DFT results

Fr2TlCrF6 (Fm-3m, no. 225) / r2SCAN+U / F 2p orbital occupancy per atom: 5.7 / normalized first moment of the occupied F 2p projected density of states about the VBM: -3.29 eV
PbLa3I3 (I4_132, no. 214) / r2SCAN+rVV10 / density of states at the Fermi level: 0.45 per eV per atom
Ti5ZnIn2 (I4/mmm, no. 139) / r2SCAN / ⟨q_Bader⟩(Ti): 0.62 e / ⟨q_Bader⟩(Zn): -1.45 e / ⟨q_Bader⟩(In): -0.83 e
CuAsF5 (C2/c, no. 15) / r2SCAN+U+rVV10 / Vzz(Cu): -19.8 ×10²¹ V/m² / (Vxx − Vyy)/Vzz at the Cu site: 0.26 / absolute value of eQV_zz/h at the copper nucleus: 105 MHz / highest nuclear quadrupole resonance frequency of copper: 53.3 MHz / Vzz(As): -25.9 ×10²¹ V/m² / (Vxx − Vyy)/Vzz at the As site: 0.15